First-principles data

Task: estimate the harmonic transition-state theory on r2SCAN+rVV10//rev-vdW-DF2 result for the reaction Al(C2H5)3* → Al(C2H5)2* + C2H5* on Al/Sc-terminated Al3Sc(111) precovered with 2.5 acac per nm² (2.03 nm² cell, acac: acetylacetonate) (remark: the same calculation in rev-vdW-DF2 missed its lab check on clean surfaces' barriers; the layer rearranges into a higher form than its reference, and a lower one may exist; may be too fast, as any rise to the separated fragments isn't counted).
Answer: log10 of the forward rate constant in s⁻¹ at 200 °C 5.4, log10 of the forward rate constant in s⁻¹ at 300 °C 6.7 and log10 of the forward rate constant in s⁻¹ at 400 °C 7.5

Task: estimate the PBEsol ΔSCF on r2SCAN+rVV10 geometries result for a C atom (in C10H10Ni; bonded to H and 2 C, and to Si of the surface) of reacted NiCp2 (turned into C11H13Ni (with CH3 from the slab, on Si)) on (101)-oriented α-cristobalite SiO2 with surface concentrations of 2.4 × 10¹⁴ OSi(CH3)3/cm² and 2.4 × 10¹⁴ OH/cm² (coverage 0.61 per nm²) (remark: not checked against measurements; one of several forms of this termination; other products may be lower).
Answer: XPS chemical shift of C 1s vs. C bonded to 4 H in CH4(g) -2.19 eV

Q: What does PBEsol on r2SCAN geometries give for interstitial Ni in amorphous Si2N2O (Fermi level at mid-gap) (remark: not checked against measurements; a learned potential made the glass)?
A: The energetically favoured charge state is 0.00 e.

Task: estimate the PBEsol on r2SCAN geometries result for one impact of a neutral 50 eV Ne atom on bare monoclinic HfO2(-111) slab (incident along the normal, on a line that passes 0.80 Å from O 1.2 Å below the top and 1.59 Å from Hf 1.2 Å below the top, slab at 0 K) (remark: not checked against measurements; one trajectory, not a mean).
Answer: net energy change after the Ne impact: relaxed slab with the Ne plus whatever left it at rest, minus pristine slab plus free Ne 3.69 eV